crystal, symmetry, case, functional, remark, electron effective mass m* [m₀]
cubic Br6SnTl2, Fm-3m, on the lattice of Tl2SnCl6, DFT-PBEsol, -, 0.16
C4H10N2S4, P21/c, -, rVV10, -, 1.40
GaAl3P3As, Pm, -, EV93, -, 0.42
rhombohedral CuSbSeTe, R-3m, -, r2SCAN+D3(BJ), -, 0.13
monoclinic C2H12B2N2, P21/c, -, SCAN, doubtful, 1.25
trigonal MgS4Se2Zn5, P3m1, at 4 GPa, DFT-HSE06, -, 0.20
triclinic C4H4Cl2, P-1, -, HSE06+D3, -, 1.31
monoclinic Nb2O10TaV, Cm, at 6 GPa, mBJ, -, 1.01
ilmenite-type O3SnZn, -, -3% uniaxial strain along [0001], TASK, -, 0.26
TiSi2O6, C222, -, DFT-PBEsol, doubtful, 3.16
orthorhombic Mg5Se4Te, Immm, +2% biaxial strain in the (100) plane, DFT-HSE06, -, 0.28
trigonal CGd2N2O2, P-3m1, -0.75% biaxial strain in the (0001) plane, DFT-HSE06, -, 0.75